Crystal; Space group; Functional; Volume [Å³/atom]
tetragonal TiW; I4/mmm, No. 139; r2SCAN+SOC; 16.1
Ca4BiSe2I; I4/mmm; DFT (PBEsol); 29.2